## L12 MgAg3, (001) biaxial strain, ε = -1.6%
DFT-PBEsol results
resistivity times mean free path, ρλ (in the basal plane): 8.624 10⁻¹⁶ Ω m²
resistivity times mean free path, ρλ (along c): 8.124 10⁻¹⁶ Ω m²
mean in-plane stress, positive in tension: -1.152 GPa

## C1 Hf1 P1 Ti1 (P3m1)
DFT-r2SCAN results
resistivity times mean free path, ρλ (in the basal plane): 12.16 10⁻¹⁶ Ω m²
resistivity times mean free path, ρλ (along c): 19.48 10⁻¹⁶ Ω m²

## rock-salt HfN (Fm-3m), +3% uniaxial strain along [001], other dimensions held
DFT-PBEsol results
resistivity times mean free path, ρλ (in the basal plane): 6.503 10⁻¹⁶ Ω m²
resistivity times mean free path, ρλ (along c): 6.985 10⁻¹⁶ Ω m²
energy relative to the unstrained cell: 17.78 meV/atom
uniaxial stress, positive in tension: 15.87 GPa

## Cu (Fm-3m), +2.25% biaxial strain in the (001) plane
DFT-PBEsol results
resistivity times mean free path, ρλ (in the basal plane): 6.534 10⁻¹⁶ Ω m²
resistivity times mean free path, ρλ (along c): 6.669 10⁻¹⁶ Ω m²
energy relative to the unstrained cell: 3.307 meV/atom
mean in-plane stress, positive in tension: 2.124 GPa

## δ-WN, fixed WC cell
DFT-PBEsol results
resistivity times mean free path, ρλ (in the basal plane): 5.879 10⁻¹⁶ Ω m²
resistivity times mean free path, ρλ (along c): 4.836 10⁻¹⁶ Ω m²

## W (Im-3m), -2% biaxial strain in the (111) plane
DFT (LDA) results
resistivity times mean free path, ρλ (in the basal plane): 7.093 10⁻¹⁶ Ω m²
resistivity times mean free path, ρλ (along c): 7.031 10⁻¹⁶ Ω m²
energy relative to the unstrained cell: 21.59 meV/atom
mean in-plane stress, positive in tension: -11.50 GPa

## Ge2 Ta1 Ti1 (P4/mmm)
DFT (LDA) results
resistivity times mean free path, ρλ (in the basal plane): 13.02 10⁻¹⁶ Ω m²
resistivity times mean free path, ρλ (along c): 11.75 10⁻¹⁶ Ω m²

## Cu3 Ni1 (P4/mmm)
DFT-PBEsol results
resistivity times mean free path, ρλ (in the basal plane): 6.548 10⁻¹⁶ Ω m²
resistivity times mean free path, ρλ (along c): 8.217 10⁻¹⁶ Ω m²

## NiAs-type LaI
DFT-PBEsol results
resistivity times mean free path, ρλ (in the basal plane): 21.95 10⁻¹⁶ Ω m²
resistivity times mean free path, ρλ (along c): 43.04 10⁻¹⁶ Ω m²

## Cu2 Hf1 Ta1 (P-6m2)
DFT-r2SCAN results
resistivity times mean free path, ρλ (in the basal plane): 9.262 10⁻¹⁶ Ω m²
resistivity times mean free path, ρλ (along c): 11.65 10⁻¹⁶ Ω m²

## hcp Cd (P6_3/mmc)
DFT-r2SCAN results
resistivity times mean free path, ρλ (in the basal plane): 13.22 10⁻¹⁶ Ω m²
resistivity times mean free path, ρλ (along c): 11.62 10⁻¹⁶ Ω m²

## B2 MgAu (Pm-3m), -2.4% uniaxial strain along [001], other dimensions held
vdW-DF-cx results
resistivity times mean free path, ρλ (in the basal plane): 8.600 10⁻¹⁶ Ω m²
resistivity times mean free path, ρλ (along c): 8.652 10⁻¹⁶ Ω m²
energy relative to the unstrained cell: 2.396 meV/atom
uniaxial stress, positive in tension: -2.362 GPa

## fcc Ir, uniaxially strained by +3.6% along [001], zero transverse strain
DFT-r2SCAN results
resistivity times mean free path, ρλ (in the basal plane): 3.936 10⁻¹⁶ Ω m²
resistivity times mean free path, ρλ (along c): 3.647 10⁻¹⁶ Ω m²
energy relative to the unstrained cell: 34.09 meV/atom
uniaxial stress, positive in tension: 20.45 GPa

## Pt1 Ru1 Ta2 (I4/mmm)
DFT-r2SCAN results
resistivity times mean free path, ρλ (in the basal plane): 7.133 10⁻¹⁶ Ω m²
resistivity times mean free path, ρλ (along c): 13.73 10⁻¹⁶ Ω m²

## C1 N1 Ti1 V1 (P3m1)
DFT-PBE results
resistivity times mean free path, ρλ (in the basal plane): 24.68 10⁻¹⁶ Ω m²
resistivity times mean free path, ρλ (along c): 12.27 10⁻¹⁶ Ω m²

## hcp Sc (P6_3/mmc)
DFT (LDA) results
resistivity times mean free path, ρλ (in the basal plane): 13.35 10⁻¹⁶ Ω m²
resistivity times mean free path, ρλ (along c): 5.041 10⁻¹⁶ Ω m²